DFT results

Crystal  System  Method  Result
layered perovskite Sr2RuO4  -  DFT-PBEsol  density of states within about 0.2 eV of the Fermi energy 0.487 states/eV per atom
PbSbO2I  (110) film, about 11 Å thick (on the ordered crystal's own axes), with Cl for the outermost I  rMS-RPBEl  EA 3.01 eV